Calculated properties

a mean-field microkinetic model on optB88-vdW//rev-vdW-DF2 (worse than guessing on published processes) gives thermal ALD of Ir on Ir(111) from Ir(CH2CHCHCH2)Cp, then O3, then H2 (doses: 10 Pa for 2 s then 100 Pa for 10 s then 100 Pa for 10 s, with 5 s purges) (remark: this model missed its lab check; the model has no sink for the precursor's carbon, so any that stays limits growth; etching; that may be false, as this functional puts deposition too far uphill; the outcome rests on a by-product's vapour pressure, which is very unsure; etching may be this functional's error) a net Ir loading per cycle at T = 400 °C of -0.29 atoms/nm².